DFT results

r2SCAN+rVV10 run on AgIr₇ [Fm-3m] finished: computed band gap = 0.0 eV
r2SCAN run on Ni₃S₄Sn [P-43m] finished: energy of formation = -0.1 eV/atom
CHGNet 0.3.0 (machine-learned potential) run on CuMn2IO6 [R3] (remark: without LO-TO splitting) finished: top optical phonon = 500 cm-1
PET-MAD-S 1.6 (machine-learned potential) run on Al₂As₅Ga₃ [I-4m2], ε_[100] = -1.5%, uniaxial finished: energy relative to the unstrained cell = 1.904 meV/atom, uniaxial stress, positive in tension = -1.707 GPa
rev-vdW-DF2 run on HfMo₃Se₂Te₆ [P3m1] finished: volume = 25 Å³/atom
WC run on B-O₅Ta₂, ε_[100] = +0.75%, uniaxial finished: energy relative to the unstrained cell = 0.532 meV/atom, uniaxial stress, positive in tension = 1.921 GPa
PBEsol run on rock-salt NTh [Fm-3m] finished: elastic constant C44 = 72.75 GPa, Poisson's ratio (Hill average) = 0.295, longitudinal speed of sound in a polycrystal = 5.093 km/s, transverse speed of sound in a polycrystal = 2.747 km/s, elastic Debye temperature = 356.3 K; vs experiment: Debye temperature = 284 K (calorimetric)
PBEsol run on Au₄O₅Te [I4mm] finished: energy of formation = -0.2 eV/atom
PBEsol run on HgMg₄PbSe₄Te₂ [Cm], +1.5% (010) biaxial strain finished: mean electron mass = 0.22 m_e
HSE06 run on AgHgO₂PS₂ [C2] finished: volume = 21 Å³/atom
r2SCAN run on Hg₂S₃TeZn₂ [R3m] finished: energy of formation = -0.5 eV/atom
r2SCAN run on LaPS [Pnma], ε_[100] = -1.5%, uniaxial finished: computed smallest direct gap = 0.932 eV
PET-OMat-S (machine-learned potential) run on C₅Sn₄Ti [P3m1] finished: bulk modulus = 128 GPa
PET-OMat-S (machine-learned potential) run on YMnIn [C2/m] finished: shear modulus (Hill average) = 24.74 GPa, Young's modulus (Hill average) = 66.57 GPa, Poisson's ratio (Hill average) = 0.345, longitudinal speed of sound in a polycrystal = 3.964 km/s, transverse speed of sound in a polycrystal = 1.926 km/s, elastic Debye temperature = 231.8 K
PET-OMat-S (machine-learned potential) run on CuF₆Ge [R-3] (remark: without LO-TO splitting) finished: top optical phonon = 582 cm-1
HSE06 run on CaInSn [P6₃/mmc], pressure: 0.5 GPa finished: volume = 27 Å³/atom